[DFT-HSE06] rutile tin dioxide, N–Ga defect pair (N_O–Ga_Sn) (remark: Ga_Sn–N_O(+3) has rearranged away from the named sites): transition level (-/3+) above Ev = 1.72 eV, transition level (-/3+) below Ec = 1.12 eV
[DD-RSH-CAM] monoclinic TlAlGeS₃ (P2₁/m), Tl-site vacancy (V_Tl): acceptor level (-/0) above Ev = 0.01 eV, acceptor level (-/0) below Ec = 1.20 eV